Computed values

MS1 run on Ti3Cu2Ga3 (P-62m) finished: density of states within about 0.2 eV of the Fermi level = 0.699 states/eV per atom
HSE run on β-uranium disilicide, +3% biaxial strain in the (10-10) plane finished: density of states within about 0.2 eV of the Fermi level = 0.496 states/eV per atom, spin polarisation near the Fermi level = 22.21 %, largest spin moment on one atom = 1.953 μB, energy relative to the unstrained cell = -50.63 meV/atom, mean in-plane stress, positive in tension = 4.518 GPa
DFT-LDA run on MoMnSe4 (C2/m), on the lattice of CrMnSe4 finished: density of states within about 0.2 eV of the Fermi level = 0.731 states/eV per atom, spin polarisation near the Fermi level = -15.47 %, largest spin moment on one atom = 2.764 μB
r²SCAN-L run on NbPd2 (#71), at 6 GPa finished: density of states within about 0.2 eV of the Fermi level = 0.603 states/eV per atom, mean Fermi velocity = 5.599 10⁵ m/s
r²SCAN+SOC run on SrAuBi (#160) finished: density of states within about 0.2 eV of the Fermi level = 0.147 states/eV per atom
GGA-PBEsol run on LaGaO (#129) finished: density of states within about 0.2 eV of the Fermi level = 0.565 states/eV per atom
DFT-LDA run on Mg2RhCuO6 (#146) finished: density of states within about 0.2 eV of the Fermi level = 0.649 states/eV per atom
GGA-PBEsol run on NbW2Mo4 (#12), +1.6% uniaxial strain along [001] finished: density of states within about 0.2 eV of the Fermi level = 0.497 states/eV per atom, uniaxial stress, positive in tension = 4.521 GPa
WC run on TiCoNi2 (#123) finished: density of states within about 0.2 eV of the Fermi level = 0.754 states/eV per atom, mean Fermi velocity = 2.100 10⁵ m/s, spin polarisation near the Fermi level = -58.90 %, largest spin moment on one atom = 0.573 μB
rev-vdW-DF2 run on Hf2MoSe3Te3 (#156) finished: density of states within about 0.2 eV of the Fermi level = 0.355 states/eV per atom
N12-SX run on AuSnBi (#107), on the lattice of AgSnBi (remark: doubtful) finished: density of states within about 0.2 eV of the Fermi level = 0.341 states/eV per atom, mean Fermi velocity = 10.54 10⁵ m/s
r²SCAN run on ZnSn2Se3 (#139), on the lattice of CdSn2Se3 finished: density of states within about 0.2 eV of the Fermi level = 0.104 states/eV per atom
GGA-PBEsol run on Ta2Nb2C5 (Cm), +2.4% biaxial strain in the (001) plane finished: density of states within about 0.2 eV of the Fermi level = 0.415 states/eV per atom, energy relative to the unstrained cell = 21.52 meV/atom, mean in-plane stress, positive in tension = 12.17 GPa
SCAN run on HfZr2N (Immm), +1.5% biaxial strain in the (001) plane finished: density of states within about 0.2 eV of the Fermi level = 0.515 states/eV per atom, mean Fermi velocity = 3.836 10⁵ m/s
r²SCAN+SOC run on Ti3AuIn2 (P4/mmm) finished: density of states within about 0.2 eV of the Fermi level = 0.889 states/eV per atom
rev-vdW-DF2 run on V3S5Se (#156) finished: density of states within about 0.2 eV of the Fermi level = 0.618 states/eV per atom, spin polarisation near the Fermi level = -34.10 %, largest spin moment on one atom = 0.690 μB